r2SCAN gives HfNb$_2$Au$_6$ (space group R$\bar{3}$m) a Hf 5d contribution to N(E$_F$) in states per eV per Hf atom of 0.70, a Nb 4d contribution to N(E$_F$) in states per eV per Nb atom of 0.75 and an Au 5d contribution to N(E$_F$) in states per eV per Au atom of 0.067. r2SCAN predicts that Sc$_3$GaO (space group Pm$\bar{3}$m) has a Sc 3d contribution to N(E$_F$) in states per eV per Sc atom of 0.90, a Ga 4s contribution to N(E$_F$) in states per eV per Ga atom of 0.00, a Ga 4p contribution to N(E$_F$) in states per eV per Ga atom of 0.019 and an O 2p contribution to N(E$_F$) in states per eV per O atom of 0.040. r2SCAN predicts that CuSn (space group Cmcm) has a Cu 3d contribution to N(E$_F$) in states per eV per Cu atom of 0.081, a Sn 5s contribution to N(E$_F$) in states per eV per Sn atom of 0.085 and a Sn 5p contribution to N(E$_F$) in states per eV per Sn atom of 0.37. r2SCAN+rVV10 gives Ba$_2$SbS$_3$ (space group Immm) a Ba 5d contribution to N(E$_F$) in states per eV per Ba atom of 0.039, a Sb 5s contribution to N(E$_F$) in states per eV per Sb atom of 0.16, a Sb 5p contribution to N(E$_F$) in states per eV per Sb atom of 0.36 and a S 3p contribution to N(E$_F$) in states per eV per S atom of 0.15. r2SCAN+rVV10 gives BaGa (space group R$\bar{3}$m) a Ba 5d contribution to N(E$_F$) in states per eV per Ba atom of 0.32, a Ga 4s contribution to N(E$_F$) in states per eV per Ga atom of 0.005 and a Ga 4p contribution to N(E$_F$) in states per eV per Ga atom of 0.18. r2SCAN gives Li$_3$Ce$_2$PaS$_6$ (space group C2/m) a Ce 5d contribution to N(E$_F$) in states per eV per Ce atom of 0.70, a Ce 4f contribution to N(E$_F$) in states per eV per Ce atom of 0.79, a Pa 6d contribution to N(E$_F$) in states per eV per Pa atom of 0.52, a Pa 5f contribution to N(E$_F$) in states per eV per Pa atom of 2.12 and a S 3p contribution to N(E$_F$) in states per eV per S atom of 0.050. r2SCAN+rVV10 gives La$_4$YTe$_5$ (space group I4/m) a La 5d contribution to N(E$_F$) in states per eV per La atom of 1.01, a La 4f contribution to N(E$_F$) in states per eV per La atom of 0.24, an Y 4d contribution to N(E$_F$) in states per eV per Y atom of 0.93, a Te 5s contribution to N(E$_F$) in states per eV per Te atom of 0.006 and a Te 5p contribution to N(E$_F$) in states per eV per Te atom of 0.077. r2SCAN+rVV10 predicts that NbSe2 (space group R-3m) has a Nb 4d contribution to N(E$_F$) in states per eV per Nb atom of 1.36 and a Se 4p contribution to N(E$_F$) in states per eV per Se atom of 0.25. r2SCAN predicts that LaPd$_4$Zn$_2$Al (space group R$\bar{3}$m) has a La 5d contribution to N(E$_F$) in states per eV per La atom of 0.85, a La 4f contribution to N(E$_F$) in states per eV per La atom of 0.098, a Pd 4d contribution to N(E$_F$) in states per eV per Pd atom of 0.15, a Zn 3d contribution to N(E$_F$) in states per eV per Zn atom of 0.011 and an Al 3p contribution to N(E$_F$) in states per eV per Al atom of 0.42. r2SCAN gives Pt$_6$CuZn$_5$ (space group Immm) a Pt 5d contribution to N(E$_F$) in states per eV per Pt atom of 0.20, a Cu 3d contribution to N(E$_F$) in states per eV per Cu atom of 0.16 and a Zn 3d contribution to N(E$_F$) in states per eV per Zn atom of 0.008. r2SCAN gives YbCr$_2$Si$_2$ (space group I4/mmm) an Yb 5d contribution to N(E$_F$) in states per eV per Yb atom of 0.29, an Yb 4f contribution to N(E$_F$) in states per eV per Yb atom of 3.21, a Cr 3d contribution to N(E$_F$) in states per eV per Cr atom of 0.45 and a Si 3p contribution to N(E$_F$) in states per eV per Si atom of 0.18. r2SCAN predicts that ScHfN (space group P3m1) has a Sc 3d contribution to N(E$_F$) in states per eV per Sc atom of 0.47, a Hf 5d contribution to N(E$_F$) in states per eV per Hf atom of 0.70 and a N 2p contribution to N(E$_F$) in states per eV per N atom of 0.083. r2SCAN gives Lu2Ru3Si5 (space group P4/mnc) a Lu 5d contribution to N(E$_F$) in states per eV per Lu atom of 0.26, a Lu 4f contribution to N(E$_F$) in states per eV per Lu atom of 0.002, a Ru 4d contribution to N(E$_F$) in states per eV per Ru atom of 0.30 and a Si 3p contribution to N(E$_F$) in states per eV per Si atom of 0.12. r2SCAN predicts that LaPd$_4$Ga$_8$ (space group I4/mmm) has a La 5d contribution to N(E$_F$) in states per eV per La atom of 0.59, a La 4f contribution to N(E$_F$) in states per eV per La atom of 0.077, a Pd 4d contribution to N(E$_F$) in states per eV per Pd atom of 0.25, a Ga 4s contribution to N(E$_F$) in states per eV per Ga atom of 0.064 and a Ga 4p contribution to N(E$_F$) in states per eV per Ga atom of 0.20. r2SCAN gives SrLa$_2$Si$_2$ (space group P4/mbm) a Sr 4d contribution to N(E$_F$) in states per eV per Sr atom of 0.25, a La 5d contribution to N(E$_F$) in states per eV per La atom of 0.57, a La 4f contribution to N(E$_F$) in states per eV per La atom of 0.042 and a Si 3p contribution to N(E$_F$) in states per eV per Si atom of 0.10. r2SCAN gives AlTi$_4$Se$_8$ (space group F$\bar{4}$3m) an Al 3p contribution to N(E$_F$) in states per eV per Al atom of 0.018, a Ti 3d contribution to N(E$_F$) in states per eV per Ti atom of 0.52 and a Se 4p contribution to N(E$_F$) in states per eV per Se atom of 0.031. r2SCAN+rVV10 predicts that GdCCl (space group C2/m) has a Gd 5d contribution to N(E$_F$) in states per eV per Gd atom of 0.44, a Gd 4f contribution to N(E$_F$) in states per eV per Gd atom of 0.063, a C 2p contribution to N(E$_F$) in states per eV per C atom of 0.20 and a Cl 3p contribution to N(E$_F$) in states per eV per Cl atom of 0.031. r2SCAN predicts that SrPd2InGe (space group P4/nmm) has a Sr 4d contribution to N(E$_F$) in states per eV per Sr atom of 0.52, a Pd 4d contribution to N(E$_F$) in states per eV per Pd atom of 0.28, an In 5s contribution to N(E$_F$) in states per eV per In atom of 0.056, an In 5p contribution to N(E$_F$) in states per eV per In atom of 0.68, a Ge 4s contribution to N(E$_F$) in states per eV per Ge atom of 0.049 and a Ge 4p contribution to N(E$_F$) in states per eV per Ge atom of 0.61. r2SCAN gives Ca$_2$CuIn$_3$ (space group Cm) a Ca 3d contribution to N(E$_F$) in states per eV per Ca atom of 0.39, a Cu 3d contribution to N(E$_F$) in states per eV per Cu atom of 0.090, an In 5s contribution to N(E$_F$) in states per eV per In atom of 0.038 and an In 5p contribution to N(E$_F$) in states per eV per In atom of 0.44. r2SCAN predicts that CaPd8Cu4 (space group I4/mmm) has a Ca 3d contribution to N(E$_F$) in states per eV per Ca atom of 0.11, a Pd 4d contribution to N(E$_F$) in states per eV per Pd atom of 0.78 and a Cu 3d contribution to N(E$_F$) in states per eV per Cu atom of 0.21. r2SCAN predicts that Sr$_2$AgZn$_6$Al (space group C2/m) has a Sr 4d contribution to N(E$_F$) in states per eV per Sr atom of 0.84, an Ag 4d contribution to N(E$_F$) in states per eV per Ag atom of 0.051, a Zn 3d contribution to N(E$_F$) in states per eV per Zn atom of 0.008 and an Al 3p contribution to N(E$_F$) in states per eV per Al atom of 0.49. r2SCAN+rVV10 gives Y6Bi3Sb2Te (space group C2/m) an Y 4d contribution to N(E$_F$) in states per eV per Y atom of 0.31, a Bi 6s contribution to N(E$_F$) in states per eV per Bi atom of 0.001, a Bi 6p contribution to N(E$_F$) in states per eV per Bi atom of 0.060, a Sb 5s contribution to N(E$_F$) in states per eV per Sb atom of 0.001, a Sb 5p contribution to N(E$_F$) in states per eV per Sb atom of 0.052 and a Te 5s contribution to N(E$_F$) in states per eV per Te atom of 0.002. r2SCAN predicts that Ca$_3$IrCu (space group Pmmn) has a Ca 3d contribution to N(E$_F$) in states per eV per Ca atom of 0.21, an Ir 5d contribution to N(E$_F$) in states per eV per Ir atom of 0.24 and a Cu 3d contribution to N(E$_F$) in states per eV per Cu atom of 0.061. r2SCAN+U gives rutile MoO2 (space group P42/mnm) a Mo 4d contribution to N(E$_F$) in states per eV per Mo atom of 0.18 and an O 2p contribution to N(E$_F$) in states per eV per O atom of 0.054.